DFT results

We ran r2SCAN+rVV10 on Mo(100) + 10.1 Br/nm² (adsorbed on the bare surface) (0.79 nm² supercell) (remark: from a provisional projection; r2SCAN+rVV10's magnetism here may be an artefact) and found that its mean ICOHP for Br-Mo pairs where the added Br binds to 2 Mo is -2.47 eV and its mean ICOBI per Br–Mo bond, added Br with 2 Mo neighbours is 0.41.